Simulation summary

[r2SCAN on HSE06 geometries] tetragonal STO, pair made of an Al dopant on a Ti site and a F dopant on an O site (Al_Ti–F_O), charge +1, spin 1/2, on the O site with 4 Sr and 2 Ti at a mean 2.49 Å, about C1 symmetry, nucleus: Sr with 11 O at 2.68 to 2.82 Å and 1 F at 2.94 Å, 2.72 Å from the atom with the most spin (remark: some of the distortion may be the host's own; the isotropic part lacks core polarization): isotropic ⁸⁷Sr hyperfine coupling a = 5.47 MHz, axial ⁸⁷Sr hyperfine coupling b (A∥ = a + 2b) = 0.27 MHz